DFT results

| crystal | space group | theory | result |
|---|---|---|---|
| Cu5GeZn | C2/c | DFT (r2SCAN) | unscreened intraband plasma energy 6.44 eV; lowest unscreened intraband plasma energy over electric-field directions 6.04 eV; lowest plasmon frequency 14.82 eV; −Re(ε)/Im(ε) at a wavelength of 633 nm 0.84; α_s (opaque sample) 28 %; luminous transmittance T_lum for a 10 nm thin film 31 % |
| CeRhAsN | P4/nmm | DFT (r2SCAN) | volume-specific absorption cross-section σ_abs/V of a small sphere in H₂O (400–700 nm) 14 μm²/μm³; volume-specific absorption cross-section σ_abs/V of a small sphere in H₂O (700–1350 nm) 4.5 μm²/μm³ |